Calculated properties

o-hafnium oxide (Pca2$_{1}$, No. 29), Vac$_\text{O}$-La$_\text{Hf}$ associate, charge 0, spin 1/2, on the O site with 3 Hf at a mean 2.10 Å, about C1 symmetry, nucleus: Hf with 6 O at 2.03 to 2.21 Å, 3.57 Å from the atom with the most spin by r2SCAN on HSE06 geometries (remark: hardly checked against measurements for such a metal; the electron may be partly the host's own; the orbital term is left out, and may be large; the isotropic part lacks core polarization) -> A$_{iso}$(¹⁷⁷Hf) 71.3 MHz, dipolar ¹⁷⁷Hf hyperfine coupling constant T (A∥ = a$_{iso}$ + 2T) 9.21 MHz